Computed values

Within BLYP, HfV3O8 (space group Immm) (remark: doubtful: it includes the strain energy of another functional's geometry) is found to have a ΔH_f of -2.74 eV atom⁻¹.

LaBi2FeO6 (space group R3) was studied in DFT (PBE), where its ΔH_f equals -1.69 eV atom⁻¹.

Within DFT (PBE), AgCu3Se2 (space group R-3m) is found to have a ΔH_f of 0.00 eV atom⁻¹.

PdFe (space group Pm-3m) was studied in SevenNet-l3i5 (machine-learned potential) (remark: not the ground state), where its ΔH_f equals 0.00 eV atom⁻¹.

Within PET-OMat-S (machine-learned potential), Cd6S3SeTe2 (space group P3m1) is found to have a ΔH_f of -0.55 eV atom⁻¹.

Within r2SCAN meta-GGA, ordered CoGe0.5Si0.5 (space group P21) is found to have a ΔH_f of -0.26 eV atom⁻¹.

Ni6CoMn (space group P4/mmm) was studied in vdW-DF-C09 (remark: doubtful: it includes the strain energy of another functional's geometry), where its ΔH_f equals -0.02 eV atom⁻¹.

antiperovskite GaMn3C (ferromagnetic order) was studied in PW91 (remark: doubtful), where its ΔH_f equals -0.14 eV atom⁻¹.

Within DFT-LDA, PdPtSi (space group P-62m) is found to have a ΔH_f of -0.76 eV atom⁻¹.

Ge3SSe2 (space group Immm) was studied in r2SCAN meta-GGA, where its ΔH_f equals -0.13 eV atom⁻¹.

PbZrBa2O6 (space group P4/mmm) was studied in DFT (PBEsol), where its ΔH_f equals -2.54 eV atom⁻¹.

SiIn (space group I-4m2) was studied in rSCAN, where its ΔH_f equals 0.46 eV atom⁻¹.

Within DFT-LDA, ordered In0.375Ga0.625N (space group Pm) (remark: doubtful: it includes the strain energy of another functional's geometry) is found to have a ΔH_f of -0.49 eV atom⁻¹.

Ni4Co4Ge3Si5 (space group Pm) was studied in RPBE (remark: doubtful: it includes the strain energy of another functional's geometry), where its ΔH_f equals -0.37 eV atom⁻¹.

Sn2LaKO6 (space group Fm-3m) was studied in DFT (PBE) (remark: doubtful: it includes the strain energy of another functional's geometry), where its ΔH_f equals -1.98 eV atom⁻¹.

Within PBE+D3(BJ), a nanosheet of ordered In0.5Ga0.5Se (remark: doubtful: it includes the strain energy of another functional's geometry) is found to have a ΔH_f of -0.42 eV atom⁻¹.

Within PET-OMat-S (machine-learned potential), SiBC (space group P-6m2) is found to have a ΔH_f of 0.47 eV atom⁻¹.

Within DFT-LDA, CuCoS2 (space group P-6m2) (remark: doubtful: it includes the strain energy of another functional's geometry) is found to have a ΔH_f of -0.17 eV atom⁻¹.

Within DFT (PBE), Sn2SSe2Te (space group P3m1) (remark: doubtful: it includes the strain energy of another functional's geometry) is found to have a ΔH_f of -0.07 eV atom⁻¹.

ZnSnO2 (space group P4mm) was studied in DFT-LDA (remark: doubtful: it includes the strain energy of another functional's geometry), where its ΔH_f equals -1.33 eV atom⁻¹.

Within PBE+D3(BJ), ordered HgSe0.5Te0.5 (space group P3m1) is found to have a ΔH_f of -0.10 eV atom⁻¹.

TaCuAl2 (space group I4/mmm) was studied in PET-OMat-S (machine-learned potential), where its ΔH_f equals -0.03 eV atom⁻¹.

K3CrF7 (space group P4/mbm) was studied in DFT (PBE), where its ΔH_f equals -2.72 eV atom⁻¹.

Within DFT-LDA, Ge4SSe2Te (space group Pm) (remark: doubtful: it includes the strain energy of another functional's geometry) is found to have a ΔH_f of -0.18 eV atom⁻¹.

Ta2LuAlO8 (space group P2) was studied in r2SCAN meta-GGA, where its ΔH_f equals -3.34 eV atom⁻¹.

NbOS (space group Pmn21) was studied in DFT (PBE) (remark: doubtful: it includes the strain energy of another functional's geometry), where its ΔH_f equals -1.60 eV atom⁻¹.

Within DFT (PBE), Pb2NbSnO6 (space group P4/mmm) is found to have a ΔH_f of -1.65 eV atom⁻¹.

Mg3P2 (space group P-3m1) was studied in PBEsol+D3(BJ) (remark: doubtful: it includes the strain energy of another functional's geometry), where its ΔH_f equals -0.66 eV atom⁻¹. Experiment gives Mg3P2 (Ia-3) a formation enthalpy of -464.6 kJ/mol (298 K, relative to white phosphorus).

Ag5In3Sb4 (space group Pmm2) was studied in r2SCAN meta-GGA (remark: doubtful: it includes the strain energy of another functional's geometry), where its ΔH_f equals 0.09 eV atom⁻¹.

Within DFT-LDA, Bi3BePS4 (space group P-43m) is found to have a ΔH_f of -0.26 eV atom⁻¹.

Within DFT (PBE), beta′-RuNb (remark: doubtful: it includes the strain energy of another functional's geometry) is found to have a ΔH_f of -0.16 eV atom⁻¹.

Within DFT (PBEsol), ordered Al0.5Ga0.5As (space group Cc) is found to have a ΔH_f of -0.36 eV atom⁻¹.